{"formula": "CsRbH2Po2", "sg": "Amm2", "xc": "PET-MAD-S 1.6 (machine-learned potential)", "E_mix (ref. RbHPo and CsHPo, both Amm2) [meV atom⁻¹]": 5.762}